crystal  system  method  remark  lattice thermal conductivity at 300 K (with only the defect's mass change) [W/(m K)]
β-silicon carbide  Zn at the Si position (Zn_{Si}), defects of charge -2 at 1 × 10²⁰ cm⁻³, no scattering by free electrons or holes  HSE06 (partly with r2SCAN force constants) + T-matrix and Boltzmann transport  the same calculation in r2SCAN missed its lab check on dopants that give free carriers; may not be converged in the phonon mesh  299